1. rhombohedral CdCoO₂ (R3m, No. 160): PBEsol (remark: not the ground state) calculated band gap 0.00 eV
2. WMoTeSe3 (P1): HSE06@PBE calculated band gap 1.26 eV
3. orthorhombic ordered Hf₀.₅Zr₀.₅O₂ (Cmmm, No. 65): LDA calculated band gap 3.48 eV
4. tetragonal MgO₂Sn (P4mm, No. 99): HSE06@PBE calculated band gap 2.45 eV
5. gallium monophosphide: GW (G0W0 from PBE) calculated band gap 2.15 eV [observed: band gap = 2.3 eV (p-type)]
6. Be3In (P-6m2), on the lattice of Be3Al: PBE calculated band gap 0.00 eV
7. monoclinic ordered Ge₂.₅Si₀.₅N₄ (Pm, No. 6), -1% uniaxial strain parallel to [001]: PBE calculated band gap 2.32 eV
8. orthorhombic AlAsIn₄N₄ (Imm2, No. 44): rev-vdW-DF2 calculated band gap 0.00 eV
9. tetragonal Cs₂GeI₆Pb (P4/mmm, No. 123): HSE06 calculated band gap 1.46 eV
10. orthorhombic CuKS₄Y₂ (Cmcm, No. 63), +1% equibiaxial strain in (001): HSE06 calculated band gap 1.94 eV
11. trigonal Ge₂Si₃Sn (P3m1, No. 156), +3.6% equibiaxial strain in (0001): PBEsol0 calculated band gap 0.82 eV
12. MgGaAlSe4 (I-4): r2SCAN calculated band gap 2.93 eV
13. PdS₆TaV, 2D sheet: WC calculated band gap 0.00 eV
14. cadmium monoxide, 2D sheet, under an in-plane biaxial strain of +1.2%: PBE+D3(BJ) (remark: doubtful: the cell's symmetry or starting geometry may have kept it from a lower structure) calculated band gap 0.00 eV
15. ZnCl2 (R-3m): HSE06@PBE calculated band gap 5.66 eV
16. Hf2ZrSiO8 (I-4m2): PBE calculated band gap 4.14 eV
17. tetragonal lead zirconate titanate 50/50 (P4mm, No. 99), -1% equibiaxial strain in (001): HSE06 calculated band gap 3.78 eV
18. rhombohedral ordered In₀.₅Ga₀.₅S (R3m, No. 160): GW (G0W0 from PBE) calculated band gap 1.87 eV
19. ordered Hg₀.₅Zn₀.₅Br₂, 2D sheet: HSE06@PBE calculated band gap 3.20 eV
20. trigonal ordered MoSe₀.₂₅Te₁.₇₅ (P3m1, No. 156), +0.5% equibiaxial strain in (0001): HSE06@PBE calculated band gap 0.84 eV
21. trigonal Ge₂Si (P3m1, No. 156), +1.5% equibiaxial strain in (0001): GW (G0W0 from PBE) calculated band gap 0.58 eV
22. Sc5AlN6 (Cm), on the lattice of Ga5AlN6: HSE06 calculated band gap 2.76 eV
23. Tl2BiSbSe4 (C2/m): HSEsol (remark: doubtful: the step to a band edge, which was taken from another method's bands, may not hold here) calculated band gap 0.00 eV
24. w-boron nitride: HSE06 calculated band gap 6.69 eV [observed: BN (phase not stated): band gap = 6.4 eV (300 K, indirect)]